Within LAK on r²SCAN geometries, a Ga atom (bonded to 4 O; 3.26 Å from the defect) at interstitial H (charge +1; as a hydroxyl; nearest metals In at 2.5 Å, In at 2.7 Å, In at 2.7 Å, In at 2.9 Å and In at 3.2 Å) in In-Ga-O in the amorphous phase (In:Ga at. ratio 3:1) (remark: such values missed their lab check; a learned potential made the glass) is found to have a C_Q(⁷¹Ga) of 18.8 MHz.
the gas-phase DI process e⁻ + AuCl(C$_{2}$H$_{4}$) → 2e⁻ + AuCl⁺ + C$_{2}$H$_{4}$ was studied in ωB97M-V//ωB97X-D3(BJ) (remark: not checked against measurements), where its thermodynamic threshold (T = 0 K) equals 12.28 eV.
Within DD-PBE0 on HSE06 geometries, a substitutional Cu atom in Si (elemental silicon) (charge +1, spin 1, about C3v symmetry, nucleus: Si with 4 Si at 2.35 to 2.36 Å, 3.85 Å from the atom with the most spin, mean of 6 alike) (remark: the ground state is unsure) is found to have a net unpaired spin inside the atomic Voronoi polyhedron of 0.037 electrons.
thermal TiSi$_{2}$ ALD (first pulse: TiCl$_{4}$, second pulse: Si$_{2}$H$_{6}$, substrate: Si-terminated TiSi$_{2}$(111), Strukturbericht C54) (doses: 10 Pa for 2 s then 100 Pa for 10 s, with 5 s purges) was studied in a mean-field microkinetic model on r²SCAN+rVV10//rev-vdW-DF2 (worse than guessing on published processes) (remark: this model missed its lab check; some by-products' volatility is assumed; saturation is unsure, as dense layers rebuild the surface; etching; that may be false, as this functional puts deposition too far uphill; etching may be this functional's error), where its net Si deposition per ALD cycle at 400 °C equals -0.46 atoms/nm² and its net Ti deposition per ALD cycle at 400 °C equals -0.23 atoms/nm².
An O atom (neighbours Zn at 1.98 Å (which has 4 O), In at 2.18 Å (6 O), In at 2.19 Å (5 O), Zn at 2.29 Å (4 O); 2.3 Å from the defect) at interstitial H (charge 0; as H on metal; nearest metals Zn at 1.7 Å, Zn at 1.8 Å, In at 3.0 Å, In at 3.1 Å and Zn at 3.2 Å) in In-Zn-O in the amorphous phase (In:Zn at. ratio 1:1) was studied in LAK on r²SCAN geometries (remark: a learned potential made the glass; the structure isn't a minimum in HSE06; this form is never the stable one in HSE06), where its A$_{iso}$(¹⁷O) equals -34.9 MHz, its smallest-magnitude principal value of the ¹⁷O hyperfine tensor equals -12.8 MHz, its intermediate-magnitude principal value of the ¹⁷O hyperfine tensor equals -13.0 MHz and its largest-magnitude principal value of the ¹⁷O hyperfine tensor equals -78.8 MHz.
Within LAK on r²SCAN geometries, an O atom (bonded to 1 In and 3 Zn; 3.50 Å from the defect) at interstitial H (charge +1; as a hydroxyl; nearest metals Zn at 2.4 Å, In at 2.8 Å, Zn at 2.8 Å, Zn at 2.8 Å and In at 2.9 Å) in In-Zn-O in the amorphous phase (In:Zn at. ratio 1:5) (remark: such values missed their lab check; a learned potential made the glass; includes a lasting rearrangement of the glass) is found to have a ¹⁷O C_Q of 4.71 MHz.
The reaction 1/2 N2(g) → N(surface) on bare Cu(100) following nitrogen adsorption, 7.9 × 10¹⁴ cm⁻² N added (1.01 nm² cell) was studied in r²SCAN+rVV10 (remark: this method missed its lab check), where its coverage-averaged reaction energy, 0 → this coverage equals 0.05 eV and its interval-averaged reaction energy (coverage from 3.9/nm² to the current coverage) equals 0.04 eV.
gaseous InMe2(NCO)⁺ (doublet, cation of: (isocyanato)dimethylindium) was studied in ωB97X-D3(BJ), where its length of the shortest bond between central In and ligand C equals 2.090 Å, its longest In–C distance from the central atom to a ligand equals 2.517 Å, its In–N separation equals 1.952 Å, its ∠C–In–C equals 105 degrees, its smallest C–In–N valence angle equals 97 degrees and its largest ∠C–In–N equals 158 degrees.
Within r²SCAN+rVV10, a substrate-free Hf$_{0.5}$Zr$_{0.5}$O$_{2}$ film 6 cation layers thick, cut parallel to the (010) plane of the antipolar Pbca crystal (indexed on a 10.0 × 5.2 × 5.1 Å cell, Hf and Zr in alternate planes, with 2 H2O taken up on each face per 51 Å² cell) (remark: not checked against measurements; sensitive to the arrangement of H) is found to have an average bond distance in metal layer 1 counting from the face with the higher vacuum energy of 2.114 Å, an average bond distance in metal layer 2 counting from the face with the higher vacuum energy of 2.137 Å, an average bond distance in metal layer 3 counting from the face with the higher vacuum energy of 2.141 Å, an average bond distance in metal layer 4 counting from the face with the higher vacuum energy of 2.141 Å, an average bond distance in metal layer 5 counting from the face with the higher vacuum energy of 2.138 Å and an average bond distance in metal layer 6 counting from the face with the higher vacuum energy of 2.113 Å.
Ir on Mo's site at the 1/2⟨111⟩ edge dislocation in Mo (space group Im-3m) (Burgers vector 1/2⟨111⟩, line along ⟨112⟩, glide plane (110), one defect per 7.7 Å of line) was studied in RPBE on PBEsol geometries (remark: the same calculation in r2SCAN missed its lab check in other metals), where its E$_{b}$ to the dislocation, positive if attractive equals 1.02 eV.
Within CCSD(T)//ωB97X-D3(BJ), the gas-phase dissociative ionization e⁻ + MoOBr2 → MoOBr + Br⁺ + 2 e⁻ (remark: not checked against measurements; some of this molecule's thresholds have a large triples correction) is found to have a thermodynamic threshold (T = 0 K) of 15.43 eV.
thermal ALD of NiAl on Al/Ni-terminated NiAl(110) from Ni(iPr-dad)2, then Al(CH3CH(CH2)CH3)3 (doses: 10 Pa for 2 s then 100 Pa for 10 s, with 5 s purges, iPr-dad: 1,4-diisopropyl-1,4-diazabutadiene) was studied in a mean-field microkinetic model on optB88-vdW//rev-vdW-DF2 (worse than guessing on published processes) (remark: this model missed its lab check; the model has no sink for the precursor's carbon, so any that stays limits growth; the cycles deposit an excess of the co-reactant's metal, with solid AlN favoured; the co-reactant alone keeps depositing its own metal), where its net Al deposition per ALD cycle at 300 °C equals 6.1 atoms/nm² and its net Ni deposition per ALD cycle at 300 °C equals 0.00 atoms/nm².
Within LAK on r²SCAN geometries, a Ga atom (bonded to 4 O at 1.81 to 1.85 Å) in InGaZnO$_{4}$ (amorphous, low density, 5.24 g/cm³) (defect-free, quenched sample 1) (remark: such values missed their lab check; a learned potential made the glass) is found to have a C_Q(⁷¹Ga) of 13.5 MHz.
A substitutional Fe impurity at the In site in bixbyite indium sesquioxide (on the In site with 6 O neighbours at a mean 2.19 Å, net spin 4 μB at charge +1 and 5 μB at charge 0) was studied in HISS + one-dimensional multiphonon theory with HSE06 coupling (remark: the host also self-traps holes; such values missed their lab check badly, and real capture can be far faster), where its hole trapping cross-section at room temperature, direct multiphonon mechanism, trap charge 0 before capture equals 3.8e-15 cm².
Within PBEsol ΔSCF on r²SCAN+rVV10 geometries, a C atom (bonded to H and 2 C, and to Ni of the surface; one of 2 alike) of intact adsorbed MgCp2 on clean (010) face of orthorhombic NiSi (Pnma, shortest axis b) (coverage 0.89 per nm²) (remark: its lab check passed, but had no case like this; the thin slab distorts; the surface is metastable, as it has a lower form; partly dissociated, with a bond stretched by over 18%; at best metastable, as a reacted form is lower) is found to have a C 1s core-level binding energy relative to E$_{F}$ (calibrated against one experimental peak) of 284.30 eV.
Within ωB97M-V//r²SCAN+rVV10, 1,3-dimethylimidazol-2-ylidene adsorbed on diamond(100)-(2×1), with one H on each dimer atom (coverage 0.99 per nm², intact) (remark: not checked against measurements) is found to have an adsorption energy E$_{ads}$ (negative = exothermic) of -0.62 eV.